Calculations on TiS (P63/mmc) with HISS yield a computed energy gap of 0.0 eV.

With HSE06 hybrid DFT, we obtain for trigonal C5 Si4 Zr1 (#156) a computed energy gap of 1.6 eV.

Calculations on rhombohedral Ac1 Cs1 Se1 Te1 (#160) with LAK yield an electron band mass of 0.59 mₑ.

Calculations on rhombohedral Cd2 Mg3 S1 Te4 (#160) with AM05 yield a harmonic average of the effective mass of holes over crystal directions of 0.359 mₑ.